Calculated properties

At the DFT (r2SCAN) level, an IrW gate on amorphous ZrO₂ (remark: a learned potential made the glass; this method failed a lab check: effective work function on HfO₂) shows a metal gate effective work function of 4.33 eV.